With an optimally tuned hybrid (PBE-based, with a spin-orbit correction), we obtain for PbSb2O6 (P-31m) a calculated direct–fundamental bandgap difference (optimally tuned hybrid functional) of 0.41 eV. With a fit to the RPA's screening (on r2SCAN's bands), we obtain for Ra₃As₂S₈ (C2/c, no. 15) an inverse screening length of 1.23 Å⁻¹. Calculations on SeS (selenium monosulfide) (C2, no. 5) with r2SCAN+rVV10 (remark: the crystal is unstable) yield a −ΔE_rxn for O₂ uptake of 3.26 eV per molecule. Calculations on Co₅Fe₁₂Y₂ (R3̄m, no. 166) with r²SCAN yield a cell volume per atom of 14 Å^3/atom.